Simulation summary

Calculations on the point defect Mo_Ga in wurtzite gallium nitride (charge +1, spin 1, about C3v symmetry, nucleus: Mo with 4 N at 1.97 to 2.02 Å, part of the defect and with the most spin) with PBEsol on HSE06 geometries (remark: not checked against measurements) yield a ⁹⁵Mo quadrupolar coupling constant CQ of -0.54 MHz.
Calculations on the point defect Mo_Ti in tetragonal strontium titanate (charge -1, spin 3/2, about C4h symmetry, nucleus: Mo with 6 O at 2.02 Å, part of the defect and with the most spin) with HSE (remark: not checked against measurements; some of the distortion may be the host's own) yield a ⁹⁵Mo quadrupolar coupling constant CQ of -0.07 MHz.
With r2SCAN on HSE06 geometries, we obtain for the Mo_In-Ga_In associate in bixbyite indium oxide (charge +2, spin 1/2, on the In site with 6 O at a mean 2.19 Å and the In site with 6 O at a mean 2.19 Å, about C1 symmetry, nucleus: Mo with 6 O at 1.82 to 2.21 Å, part of the defect and with the most spin) (remark: not checked against measurements) a ⁹⁵Mo quadrupolar coupling constant CQ of -2.59 MHz.